Computed values

Calculations on S interstitial migration in CuAl₂ (copper dialuminide) [I4/mcm] (highest TS for 3D diffusion, S coordination: 4 Al + 2 Cu, off-lattice host Al) with r2SCAN yield a shortest S-Al interatomic distance of 2.20 Å, a shortest S-Cu interatomic distance of 2.24 Å, a d(S–V_Al) with the vacancy at the nearest ideal Al site of 1.43 Å and a jump length of S of 4.24 Å.